{"formula": "(101)-oriented α-cristobalite SiO2 with 4.9 × 10¹⁴ surface OCH3 groups/cm²", "case": "surface O atom (bonded to Si, and to In of the adsorbate; 1.2 Å below the adsorbate-free surface's top heavy atom) beside reacted InMe3 (split into C2H6In (on O) and C2H6 (with CH3 from the slab, with no bond to the surface)), surface concentration Γ = 0.61 nm⁻²", "xc": "HSE06 ΔSCF on r²SCAN+rVV10 geometries", "remark": "its lab check passed, but had no case like this; other products may be lower", "O 1s binding energy (referenced to the vacuum level of the adsorbate-free surface, calibrated to one measured line) [eV]": 534.95, "oxygen 1s core-electron binding energy shift (ΔCEBE) from the same level in the substrate [eV]": -1.85}
{"formula": "amorphous Al2O3 with 7.2 F per nm²", "case": "surface O atom (bonded to 3 Al, and to Ga of the adsorbate; 2.0 Å below the adsorbate-free surface's top heavy atom) beside intact adsorbed GaEt3, coverage 0.90 per nm²", "xc": "r²SCAN ΔSCF on r²SCAN+rVV10 geometries", "remark": "its lab check passed, but had no case like this; one small patch, and a learned potential made the glass; the surface is metastable, as it has a lower form; a bond of the surface opens", "O 1s binding energy (referenced to the vacuum level of the adsorbate-free surface, calibrated to one measured line) [eV]": 538.48, "oxygen 1s core-electron binding energy shift (ΔCEBE) from the same level in the substrate [eV]": 0.76, "initial-state contribution to the O 1s core-level shift relative to the substrate peak [eV]": 0.94, "O 1s core-level shift from the substrate line (final-state part only) [eV]": -0.18}
{"formula": "hydroxylated wurtzite ZnO(0001) surface with 5.6 OH per nm² in bridge sites", "case": "surface O atom (bonded to H and Zn, and to In of the adsorbate; 0.4 Å above the adsorbate-free surface's top heavy atom) beside the adsorbed product of the step O-H* + O-InMe2* → (O)2InMe* + CH4 (earlier: InMe3 binds at O-H and loses Me as CH4), surface concentration Γ = 0.92 nm⁻²", "xc": "r²SCAN ΔSCF on r²SCAN+rVV10 geometries", "remark": "its lab check passed, but had no case like this; the slab has an unscreened polarization field; the slab's own field lowers the top's lines by roughly 0.2 eV against the substrate's; the product may have lower forms", "O 1s binding energy (referenced to the vacuum level of the adsorbate-free surface, calibrated to one measured line) [eV]": 534.58, "oxygen 1s core-electron binding energy shift (ΔCEBE) from the same level in the substrate [eV]": 1.31, "initial-state contribution to the O 1s core-level shift relative to the substrate peak [eV]": 0.42}
{"formula": "hydroxylated monoclinic HfO2(001) surface (7.6 bridging OH/nm²)", "case": "surface O atom (bonded to 2 Hf, and to Hf of the adsorbate; 0.1 Å below the adsorbate-free surface's top heavy atom; O-Hf 2.15 to 2.21 Å, O-adsorbate Hf 2.00 Å) beside the adsorbed product of the step O-H* + (O)2Hf(NEtMe)2* → (O)3Hf(NEtMe)* + HNEtMe (earlier: Hf(NEtMe)4 binds at O-H and loses NEtMe as HNEtMe, then the grafted group loses NEtMe as HNEtMe to another O-H), surface concentration Γ = 0.95 nm⁻²", "xc": "PBEsol ΔSCF on r²SCAN+rVV10 geometries", "remark": "its lab check passed, but had no case like this; the product may have lower forms", "O 1s binding energy (referenced to the vacuum level of the adsorbate-free surface, calibrated to one measured line) [eV]": 535.74, "oxygen 1s core-electron binding energy shift (ΔCEBE) from the same level in the substrate [eV]": 0.34}
{"formula": "bare anatase TiO2(101)", "case": "O atom (bonded to C, and to Ti of the surface) of intact adsorbed acetone, coverage 0.86 per nm²", "xc": "HSE06 ΔSCF on r²SCAN+rVV10 geometries", "O 1s binding energy (referenced to the vacuum level of the adsorbate-free surface, calibrated to one measured line) [eV]": 538.34, "oxygen 1s core-electron binding energy shift (ΔCEBE) from the same level in the substrate [eV]": 2.70}
{"formula": "hydroxylated m-ZrO2(-111) with 2.3 terminal OH, 2.3 bridging OH and 2.3 H2O per nm²", "case": "surface O atom (bonded to Zr, and to Si of the adsorbate; accepting an H bond from O; 0.3 Å below the adsorbate-free surface's top heavy atom) beside the adsorbed product of the step O-H* + SiH3(NiPr2) → O-SiH3* + HNiPr2, surface concentration Γ = 0.75 nm⁻²", "xc": "PBEsol ΔSCF on r²SCAN+rVV10 geometries", "remark": "its lab check passed, but had no case like this; the product may have lower forms", "O 1s binding energy (referenced to the vacuum level of the adsorbate-free surface, calibrated to one measured line) [eV]": 535.60, "oxygen 1s core-electron binding energy shift (ΔCEBE) from the same level in the substrate [eV]": 0.94}
{"formula": "bare (110) face of GaAs", "case": "O atom (in CH3O; bonded to C, and to Ga of the surface) of the adsorbed product of the step MeOH → OMe* + H* (MeOH dissociates at a bond to H), surface concentration Γ = 0.74 nm⁻²", "xc": "r²SCAN ΔSCF on r²SCAN+rVV10 geometries", "remark": "its lab check passed, but had no case like this; the product may have lower forms", "O 1s binding energy (referenced to the vacuum level of the adsorbate-free surface, calibrated to one measured line) [eV]": 535.12}